Simulation summary

formula; symmetry; case; theory; remark; result
sinoite (Si2N2O); -; nearest-neighbor H_i–Al_Si pair, charge 0, atom: N with 1 H at 1.03 Å, 2 Si at 1.78 to 1.79 Å and 1 Al at 1.96 Å, 1.0 Å from the defect; DFT-r2SCAN; -; "ground-state q_Bader(N) -2.04 e; Bader charge difference Δq of N (defective minus pristine crystal) 0.27 e"
OH-terminated m-HfO2(-111) (terminal OH: 2.3 nm⁻², bridging OH: 2.3 nm⁻²); -; "N atom (in C4H12HfN2; bonded to 2 C and Hf) of the adsorbed product of the step O-H* + O-Hf(NMe2)3* → (O)2Hf(NMe2)2* + HNMe2 (earlier: Hf(NMe2)4 binds at O-H and loses NMe2 as HNMe2), coverage 0.76 per nm²"; r2SCAN on r2SCAN+rVV10 geometries; the product may have lower forms; "ground-state partial charge on N from Bader analysis -1.31 e; Bader charge on N in the core-hole state, including the charge of the hole -1.20 e; ΔN_Bader of the adsorbate (core-hole state minus ground state, overestimates charge transfer) 0.22"
beta-Si3N4; P63/m; As_N center, charge 0, on the N site with 3 Si at 1.73 to 1.74 Å, atom: N with 3 Si at 1.75 to 1.76 Å, 4.8 Å from the defect; DFT-r2SCAN; -; "ground-state q_Bader(N) -2.31 e; Bader charge difference Δq of N (defective minus pristine crystal) 0.00 e"
wurtzite AlN; P63mc; nearest-neighbor H_i–Ti_Al pair, charge 0, atom: N with 3 Al at 1.88 to 1.91 Å and 1 Ti at 1.98 Å, 2.0 Å from the defect; DFT-r2SCAN; -; "ground-state q_Bader(N) -2.15 e; Bader charge difference Δq of N (defective minus pristine crystal) 0.25 e"
adsorbate-free (111) surface of CoSi2 with Si/Co/Si as its top three atomic layers; -; N atom (bonded to 2 C and Zr) of intact adsorbed Zr(NEtMe)4, coverage 0.91 per nm²; r2SCAN on r2SCAN+rVV10 geometries; -; ground-state partial charge on N from Bader analysis -1.27 e
amorphous SiO2 with a surface Si-CH3 density of 4.1 nm⁻²; -; "N atom (in a molecule with no bond to the surface; bonded to 2 H and C; donating an H bond to O) of intact adsorbed (3-aminopropyl)triethoxysilane, coverage 0.69 per nm²"; r2SCAN on r2SCAN+rVV10 geometries; one small patch, and a learned potential made the glass; "ground-state partial charge on N from Bader analysis -1.17 e; Bader charge on N in the core-hole state, including the charge of the hole -1.17 e; ΔN_Bader of the adsorbate (core-hole state minus ground state, overestimates charge transfer) 0.08"
bare TiN (100) substrate; -; "N atom (bonded to 2 C and Hf, and to Ti of the surface; N-C 1.46 to 1.47 Å, N-Hf 2.20 Å, N-surface Ti 2.29 Å; one of 2 alike) of intact adsorbed Hf(NMe2)4, coverage 0.86 per nm²"; r2SCAN on r2SCAN+rVV10 geometries; the hole is probably overscreened in this small cell; "Bader charge on N in the core-hole state, including the charge of the hole -1.22 e; ΔN_Bader of the adsorbate (core-hole state minus ground state, overestimates charge transfer) 0.56"
HfSiO4; I41/amd; N on O's site next to interstitial H, charge 0, atom: N with 1 H at 1.03 Å, 1 Si at 1.70 Å and 2 Hf at 2.17 to 2.29 Å, part of the defect; DFT-r2SCAN; -; ground-state q_Bader(N) -1.79 e
bare NiAl (110) substrate; -; "N atom (in N2; bonded to N) of reacted N2O (split into N2 (on Ni) and O (on Al and Ni)), coverage 1.08 per nm²"; r2SCAN on r2SCAN+rVV10 geometries; other products may be lower; "ground-state partial charge on N from Bader analysis 0.33 e; Bader charge on N in the core-hole state, including the charge of the hole -0.65 e; ΔN_Bader of the adsorbate (core-hole state minus ground state, overestimates charge transfer) 1.01"
Cu; Fm-3m; N_i center, 108-site supercell; DFT-r2SCAN; -; "net Bader charge of nitrogen -1.20 e; closest N-Cu contact 1.92 Å; N coordination number (CN) 6; defect relaxation volume 10.0 Å3; hydrostatic component of the elastic dipole, Tr(P)/3 10.2 eV"
indium gallium zinc oxide (InGaZnO4); P2/m; nearest-neighbor N_O–Al_Zn pair, Ga and Zn ordered in rows, charge 0, on the O site with 2 Ga at 1.89 to 1.90 Å and 2 Zn at 1.99 to 2.34 Å, atom: N with 2 Ga at 1.89 Å, 1 Zn at 1.95 Å and 1 Al at 1.99 Å, part of the defect; DFT-r2SCAN; -; ground-state q_Bader(N) -1.69 e
wurtzite GaN; P63mc; Pt_i center, charge 0, atom: N with 4 Ga at 1.86 to 1.97 Å, 3.2 Å from the defect; DFT-r2SCAN; -; "ground-state q_Bader(N) -1.58 e; Bader charge difference Δq of N (defective minus pristine crystal) 0.03 e"
Ir(111), with a quarter layer of O in fcc hollows (2×2); -; "N atom (in C6H19N3Si; bonded to 2 C and Si, and to Ir of the surface) of reacted SiH(NMe2)3 (rearranged), coverage 0.98 per nm²"; r2SCAN on r2SCAN+rVV10 geometries; other products may be lower; "ground-state partial charge on N from Bader analysis -1.40 e; Bader charge on N in the core-hole state, including the charge of the hole -1.29 e; ΔN_Bader of the adsorbate (core-hole state minus ground state, overestimates charge transfer) 0.47"
additional N atom in a-TaN; -; in one cell, at the highest saddle of the easiest endless path, with nearby atoms Ta 1.96, Ta 2.29, Ta 2.36 Å away; DFT-r2SCAN; a learned potential made the glass; "QTAIM charge on N -1.48 e; approx. partial volume V_N 9.2 Å3; greatest distance moved by a host atom (one of the nitrogen atoms) 0.78 Å"
bare Co(0001) surface; -; "N atom (in C6H15NSi; bonded to 2 C and Si) of reacted SiH3(NiPr2) (split into C6H15NSi (on Co) and 2 × H (on Co)), coverage 1.19 per nm²"; r2SCAN on r2SCAN+rVV10 geometries; "other products may be lower; the hole is probably overscreened in this small cell"; "Bader charge on N in the core-hole state, including the charge of the hole -1.34 e; ΔN_Bader of the adsorbate (core-hole state minus ground state, overestimates charge transfer) 0.73"
gaseous tetrakis(ethylmethylamido)titanium (Ti(NEtMe)4); -; "N atom (bonded to 2 C and Ti; one of 4 alike), isolated molecule"; r2SCAN on r2SCAN+rVV10 geometries; -; "ground-state partial charge on N from Bader analysis -1.25 e; Bader charge on N in the core-hole state, including the charge of the hole -1.19 e; full span of initial-state N 1s XPS shifts within the set of like atoms (highest − lowest) 0.15 eV"
amorphous Al2O3 with 7.2 OH per nm²; -; N atom (bonded to H, and to O and 2 Al of the surface) of intact adsorbed NH, coverage 0.90 per nm²; r2SCAN on r2SCAN+rVV10 geometries; "one small patch, and a learned potential made the glass; the surface is metastable, as it has a lower form; at best metastable, as a reacted form is lower; a bond of the surface opens"; "ground-state partial charge on N from Bader analysis -1.04 e; Bader charge on N in the core-hole state, including the charge of the hole -0.93 e; ΔN_Bader of the adsorbate (core-hole state minus ground state, overestimates charge transfer) 0.61"
hydroxylated (-111) surface of monoclinic ZrO2 with 4.5 bridging OH groups per nm²; -; "N atom (in C6H18N3Zr; bonded to 2 C and Zr, and to Zr of the surface; one of 2 alike) of the adsorbed product of the step O-H* + Zr(NMe2)4 → O-Zr(NMe2)3* + HNMe2, coverage 0.75 per nm²"; r2SCAN on r2SCAN+rVV10 geometries; the product may have lower forms; "ground-state partial charge on N from Bader analysis -1.31 e; Bader charge on N in the core-hole state, including the charge of the hole -1.22 e; ΔN_Bader of the adsorbate (core-hole state minus ground state, overestimates charge transfer) 0.22; full span of initial-state N 1s XPS shifts within the set of like atoms (highest − lowest) 0.16 eV"
bare W(110) surface; -; "N atom (bonded to N, and to 3 W of the surface; one of 2 alike) of intact adsorbed N2, coverage 0.88 per nm²"; r2SCAN on r2SCAN+rVV10 geometries; -; "ground-state partial charge on N from Bader analysis -0.81 e; Bader charge on N in the core-hole state, including the charge of the hole -0.89 e; ΔN_Bader of the adsorbate (core-hole state minus ground state, overestimates charge transfer) 0.91"
Si(100)-p(2×2) (clean, buckled dimers); -; N atom (bonded to 2 C and Zr) of intact adsorbed ZrCp(NMe2)3, coverage 0.85 per nm²; r2SCAN on r2SCAN+rVV10 geometries; partly dissociated, with a bond stretched by over 18%; "ground-state partial charge on N from Bader analysis -1.25 e; Bader charge on N in the core-hole state, including the charge of the hole -1.19 e; ΔN_Bader of the adsorbate (core-hole state minus ground state, overestimates charge transfer) 0.32"
amorphous ZrO2 between TiN(001) electrodes with 5.2 more O per nm²; -; "N atom (bonded to 6 Ti at 2.11 to 2.23 Å; 2.2 Å into the electrode from the electrode's outer plane) in a stack"; DFT-r2SCAN; one small model of the interface; Bader partial charge q of nitrogen (ground state) -1.79 e
bare Ru(0001) surface; -; "N atom (in C8H24N4Ta; bonded to 2 C and Ta) of the adsorbed product of the step Ta(NMe2)5 → Ta(NMe2)4* + NMe2*, coverage 0.99 per nm²"; r2SCAN on r2SCAN+rVV10 geometries; "the product may have lower forms; the hole is probably overscreened in this small cell; a charge-transfer final state, so the main line may lie higher"; "Bader charge on N in the core-hole state, including the charge of the hole -1.18 e; ΔN_Bader of the adsorbate (core-hole state minus ground state, overestimates charge transfer) 0.85"
GaSb; F-43m; N on Sb's site at the coherent twin boundary on (111), a rotation twin, charge 0; DFT-r2SCAN; -; "Bader charge on N at the site closest to the fault plane -1.48 e; d_NN(N), site closest to fault plane 2.087 Å; Q_Bader(N), far from the fault -1.47 e; nearest-neighbor distance of N far from the fault 2.085 Å; V_rel (far from the fault) -46.9 Å3"
Ge(100)-p(2×2) (clean, buckled dimers); -; "N atom (in C6H18HfN3; bonded to 2 C and Hf, and to Ge of the surface) of the adsorbed product of the step Hf(NMe2)4 → Hf(NMe2)3* + NMe2*, coverage 0.78 per nm²"; r2SCAN on r2SCAN+rVV10 geometries; the product may have lower forms; "ground-state partial charge on N from Bader analysis -1.32 e; Bader charge on N in the core-hole state, including the charge of the hole -1.23 e; ΔN_Bader of the adsorbate (core-hole state minus ground state, overestimates charge transfer) 0.35"
bare Al(111); -; "N atom (bonded to 2 C and Hf; one of 2 alike) of intact adsorbed Hf(NMe2)4, coverage 0.91 per nm²"; r2SCAN on r2SCAN+rVV10 geometries; "the hole is probably overscreened in this small cell; a charge-transfer final state, so the main line may lie higher"; "Bader charge on N in the core-hole state, including the charge of the hole -1.19 e; ΔN_Bader of the adsorbate (core-hole state minus ground state, overestimates charge transfer) 0.69"
c-BN; -; Va_B center, charge -3; DFT-r2SCAN; -; "N Bader charge (mean of 4 atoms, 1.7 Å from defect centre) -2.20 e; B Bader charge (mean of 12 atoms, 2.5 Å from defect centre) 2.20 e"